Calculated properties

DFT-r2SCAN run on MgF2 (magnesium difluoride) (space group No. 141) finished: 1D u_rms(Mg) at 298 K = 0.082 Å, 1D u_rms(F) at 298 K = 0.101 Å
DFT-HSE06 run on graftonite-type trimanganese bis(orthophosphate) finished: electronic dielectric constant = 2.93, refractive index (RI) = 1.71, Δn = 0.022, below-gap reflectance = 0.069, electronic part of the polarisability (α_el) = 14.6 Å³ per formula unit
PBEsol + SOC run on TaW (space group No. 11) finished: superconducting pairing gap = 0.025 meV, superconducting London penetration depth = 32 nm, SC coherence length (ξ) = 4100 nm, phonon-enhanced Sommerfeld coefficient = 4.9 mJ/(K² mol of formula units), N(E_F) for both spins = 0.76 per eV per atom, Drude plasma frequency = 7.3 eV
DFT-r2SCAN run on TaNiB2 (space group No. 62) finished: F_vib including zero-point energy at 50 K = 74 meV/atom, F_vib including zero-point energy at 100 K = 73 meV/atom, F_vib including zero-point energy at 200 K = 65 meV/atom, F_vib including zero-point energy at 298 K = 51 meV/atom, F_vib including zero-point energy at 600 K = -29 meV/atom, F_vib including zero-point energy at 1000 K = -188 meV/atom